Computed values

Crystal	Symmetry	System	Functional	Remark	Result
ZnInGaSe2S2	C2	at 300 K	r2SCAN	-	lattice thermal conductivity 8.0 W/(m K); isotopically pure lattice thermal conductivity 8.1 W/(m K); lattice thermal conductivity in 100 nm grains 3.7 W/(m K); lattice thermal diffusivity 5.1 mm²/s; isochoric heat capacity 1.57 MJ/(m³ K); heat capacity weighted anharmonic linewidth percent of frequency 1.2
RuCrSr4O8	Cmmm, #65	-	r2SCAN+U	without LO-TO splitting	highest zone-center phonon 788 cm-1